formula, symmetry, system, method, remark, result
N2S3Cl2, P21, "sheet, 1 layer", r²SCAN+D3(BJ), -, calculated E_g 1.73 eV
YScCu2, "P4/mmm, No. 123", -, vdW-DF-cx, doubtful: it includes the strain energy of another functional's geometry, formation enthalpy -0.25 eV atom⁻¹
Sc6IrRh3Cu2, "Cm, No. 8", -, DFT-PBEsol, -, mean atomic volume 16.3 Å3/atom
LaIrSiP, P4/nmm, "neutral P vacancy, 32-atom cell, from the pure elements", DFT-PBEsol, -, E_f 1.69 eV
ZnAl, "P4/mmm, No. 123", "(1 1 0)-oriented surface, 6.0 Å thick layer", DFT-r2SCAN, -, vacuum work function 4.52 eV
Ca2Rh2Zn, "C2/c, No. 15", -, MACE-MPA-0 (machine-learned potential), -, mean atomic volume 21.1 Å3/atom
W2MoCrN4, "P-6m2, No. 187", "(11-20)-oriented surface, 4.2 Å thick layer", WC, -, calculated E_g 0.00 eV
ScPtGe, "Pnma, No. 62", -, DFT-r2SCAN, -, "near-Fermi-level density of states (DOS, window half-width ≈ 0.4 eV) 0.382 states/eV per atom"
Mo3B2, P4/mbm, "Pt substituting for Mo (12-fold site), 1 in 18", rMS-RPBEl, -, "near-Fermi-level density of states (DOS, window half-width ≈ 0.4 eV) 0.473 states/eV per atom"
MoRu2, "P63/mmc, No. 194", "(0001)-oriented surface, 6.5 Å thick layer", WC, -, "near-Fermi-level density of states (DOS, window half-width ≈ 0.2 eV) 1.481 states/eV per atom"
CoAu2CuSn4, "P3m1, No. 156", "(11-20)-oriented surface, 10.3 Å thick layer", DFT-HSE06, doubtful: it includes the strain energy of another functional's geometry, γ_surf 0.95 J m-2
Zr2TiMo3N6, "P312, No. 149", "neutral Zr on the Mo site (Zr_Mo) (site 1 of 3), calculated in a cell of 36 atoms", HISS, -, "near-Fermi-level density of states (DOS, window half-width ≈ 0.4 eV) 0.214 states/eV per atom"